We ran r2SCAN on r2SCAN+rVV10 geometries on an isolated slab with 8 metal-atom layers built from bulk ferroelectric Pca21 Hf0.5Zr0.5O2 in the (011) orientation (polar axis c, Hf and Zr in alternate planes, at +1.5% biaxial strain, with 1 × (OH⁻ added on the positive face and H⁺ added on the negative face) per 39 Å² cell) (remark: not checked against measurements) and found that its specific surface energy (mean of both faces, relative to the equally strained crystal and free H2O at 0 K) is 1.21 J m-2, its energy relative to the bulk monoclinic (P21/c) phase without strain and free H2O at 0 K is 430.2 meV per cation and its energy of the equally strained parent crystal relative to the unstrained bulk monoclinic (P21/c) phase is 65.7 meV per cation.

We ran one-shot HSE06 on r2SCAN+rVV10 orbitals and geometries on a free-standing (110) film of 8 cation layers cut from monoclinic (P21/c) ZrO2 (with 3 × (O replaced by NH) on each face per 39 Å² cell) (remark: not checked against measurements) and found that its specific surface energy (mean of both faces, relative to the crystal and free NH3 and H2O at 0 K) is 2.73 J m-2, its ΔE vs. bulk m-phase (P21/c) and free NH3 and H2O at 0 K is 819.9 meV per cation and its reaction energy relative to the bare film per O replaced by NH, with NH3 consumed and H2O released (negative if favorable) is 1.086 eV.

When an unsupported (110) nanosheet comprising 6 cationic layers of t-HfO2 (P42/nmc) (Miller indices based on a 3.6 × 3.6 × 5.2 Å unit cell, replacement of 3 O with 2 N, 1 such per 26 Å² cell on each surface) is calculated with PBEsol on r2SCAN+rVV10 geometries (remark: not checked against measurements; it may have no barrier to the lower form; only metastable), the specific surface energy (mean of both faces, relative to the crystal and free NH3 and H2O at 0 K) is 4.56 J m-2, the ΔE vs. bulk m-phase (P21/c) and free NH3 and H2O at 0 K is 1368.5 meV per cation and the absolute vacuum-level difference between the two surfaces is 0.00 eV.